Simulation summary

## (110)-oriented ordered PbSe0.5Te0.5 surface (#141), 8.9 Å film
LDA results
valence band maximum below the vacuum level: 5.00 eV

## MgCdZnSe3 (P63mc), (10-10) surface, 10.8 Å film
r2SCAN+D3(BJ) results
valence band maximum below the vacuum level: 5.92 eV

## BrRhTe (#12), 2D sheet, 2 layers
LDA results
valence band maximum below the vacuum level: 5.36 eV

## (100)-oriented HfO8TiZr2 surface (#44), 10.1 Å film
HSE06 results
remark: doubtful: a label or description may not fit the structure that was computed
valence band maximum below the vacuum level: 7.88 eV

## TeO2 (Ima2), (100) surface, 10.4 Å film
LAK results
remark: doubtful: the cells may differ in a second way, such as a distortion that only some of them made, so their differences needn't come from the stated change
valence band maximum below the vacuum level: 6.98 eV

## (010)-oriented double perovskite InO6ReSr2 surface, 11.5 Å film
BLYP results
valence band maximum below the vacuum level: 3.28 eV

## GeP (#160), 2D sheet, 3 layers
PBEsol+D3 results
remark: doubtful
valence band maximum below the vacuum level: 4.95 eV

## Al2S2Se (C2/m), sheet, 4 layers
HISS results
valence band maximum below the vacuum level: 6.80 eV

## (110)-oriented I5In2Tl3 surface (#12), 9.2 Å film
LDA results
valence band maximum below the vacuum level: 5.40 eV

## (010)-oriented Cd3O2S surface (#9), 11.3 Å film
r2SCAN+rVV10 results
valence band maximum below the vacuum level: 6.16 eV

## (010)-oriented ordered HgSe0.6Te0.4 surface (#44), 11.1 Å film
HSE06 results
valence band maximum below the vacuum level: 5.47 eV

## (001)-oriented Au2I4RbTl surface (#23), 13.0 Å film
r²SCAN results
valence band maximum below the vacuum level: 6.10 eV